Computed values

With vdW-DF2, we obtain for TaPb2 (Fddd, No. 70) (uniaxial [010] strain of +2%) a density of states N(E) averaged over approximately EF ± 0.4 eV of 0.568 states/eV per atom.
With r2SCAN+rVV10, we obtain for W2Se3Te (R3m) a volume per atom of 21.9 Å³ per atom.